First-principles data

DD-PBE0 on HSE06 geometries run on Si, substitutional Tl dopant (Tl_{Si}), charge 0, spin 1/2, about C3v symmetry, nucleus: Si with 4 Si at 2.35 to 2.36 Å, 7.89 Å from the atom with the most spin, mean of 3 alike (remark: probably depends on the cell's size) finished: net unpaired spin inside the atomic Voronoi polyhedron = 0.010 electrons
HSE06 hybrid DFT run on 4H-SiC, interstitial Ti atom (Ti_{i}), 4H polytype, charge +3, spin 1/2, about Cs symmetry, nucleus: Si with 4 C at 1.84 to 1.97 Å and 1 Ti at 2.54 Å, 2.54 Å from the atom with the most spin finished: net unpaired spin inside the atomic Voronoi polyhedron = 0.018 electrons, site-projected net spin of s character (PAW sphere) = -0.001 electrons, p-orbital spin population in the atom's PAW sphere = -0.007 electrons, d contribution to the site's PAW-sphere spin magnetisation = 0.013 electrons
DD-PBE0 on HSE06 geometries run on o-HfO2 in Pca21, O self-interstitial (O_{i}), charge +1, spin 1/2, about C1 symmetry, nucleus: Hf with 7 O at 2.03 to 2.25 Å, 4.56 Å from the atom with the most spin (remark: this charge is never the stable one; the electron may be partly the host's own) finished: net unpaired spin inside the atomic Voronoi polyhedron = 0.002 electrons